At the DFT-HSE06 level, O on N's site next to interstitial F in wurtzite GaN (space group P63mc) (charge +1, spin 1/2, about C1 symmetry, nucleus: Ga with 4 N at 1.89 to 1.95 Å, 1.89 Å from the atom with the most spin) (remark: this charge is never the stable one) shows a CQ(⁶⁹Ga) of 17.0 MHz, an electric field gradient asymmetry parameter of 0.43, a net unpaired spin inside the atomic Voronoi polyhedron of -0.004 electrons, a s-orbital spin population in the atom's PAW sphere of -0.006 electrons, a p-orbital spin population in the atom's PAW sphere of -0.010 electrons and a Nd↑ − Nd↓ in the atom's PAW sphere of 0.011 electrons.

At the PBEsol on HSE06 geometries level, O-site P in β-Ga2O3 (space group No. 12) (charge +2, spin 1/2, on the O site with 3 Ga at a mean 1.91 Å, about C1 symmetry, nucleus: Ga with 5 O at 1.92 to 2.09 Å and 1 P at 2.38 Å, 2.38 Å from the atom with the most spin) (remark: this charge is never the stable one) shows a CQ(⁶⁹Ga) of -15.6 MHz and a net unpaired spin inside the atomic Voronoi polyhedron of 0.041 electrons.

According to PBEsol on HSE06 geometries, interstitial Ga in InGaZnO4 (space group P2/m) (Ga and Zn ordered in rows, charge +2, spin 1/2, about Cs symmetry, nucleus: Ga with 4 O at 1.86 to 1.93 Å and 1 In at 2.47 Å, part of the defect, 2.47 Å from the atom with the most spin) (remark: this charge is never the stable one) has a CQ(⁶⁹Ga) of -14.3 MHz and a net unpaired spin inside the atomic Voronoi polyhedron of 0.103 electrons.